First-principles data

α-cristobalite SiO2(101) with 2.4 OSiMe3 and 2.4 OH per nm², band of the antisymmetric C-H stretch of CH3 bonded to Si (4 modes per cell) at the reacting site before the step O-H* + SiMe3(NMe2) → O-SiMe3* + HNMe2, 1.6 nm² cell | r2SCAN+rVV10 (remark: not checked against measurements; one of several forms of this termination) | surface-normal component of the infrared intensity per cell 7.8 km/mol